Calculated properties

Mn2FeGe3 (space group Cmmm) by MGGAC → density of states within about 0.4 eV of the Fermi level 0.404 states/eV per atom, spin polarisation near the Fermi level -2.34 %, largest spin moment on one atom 2.530 μB
Cu3Ti (space group Pmmn) by r2SCAN meta-GGA → density of states within about 0.4 eV of the Fermi level 0.558 states/eV per atom
IrIn2Sn2 (space group Aea2), 1 + 1 superlattice by DFT (PBEsol) → density of states within about 0.4 eV of the Fermi level 0.476 states/eV per atom
NbSnAs (space group P4/nmm) by DFT (PBEsol) → density of states within about 0.4 eV of the Fermi level 0.346 states/eV per atom